DFT results

## Zn₄SeS₃ (No. 215), Oᵢ defect, chemically ordered alloy
HSE06 hybrid DFT results
nearest-neighbour O–S distance, charge state +2: 1.58 angstrom
nearest-neighbour O–S distance, charge state +1: 1.56 angstrom
nearest-neighbour O–S distance, charge state 0: 1.66 angstrom
nearest-neighbour O–Zn distance, charge state -2: 1.98 angstrom